First-principles data

Calculations on a Sn atom (in C6H18N3Sn; bonded to 3 N, and to 3 O of the surface) of the adsorbed product of the step O-H* + Sn(NMe2)4 → O-Sn(NMe2)3* + HNMe2 on hydroxylated monoclinic (-111) HfO2 with surface densities of 2.3 × 10¹⁴ cm⁻² terminal OH, 2.3 × 10¹⁴ cm⁻² bridging OH and 2.3 × 10¹⁴ cm⁻² H2O (coverage = 0.76/nm2) with r²SCAN+rVV10 (remark: the product may have lower forms) yield a shortest Sn–N bond of 2.07 Å, a Sn-N bond length (max) of 2.21 Å, a shortest Sn–O_surf bond distance of 2.12 Å, a longest Sn–O bond length to the surface of 2.29 Å and a vertical distance above the highest heavy atom of the adsorbate-free surface of 0.6 Å.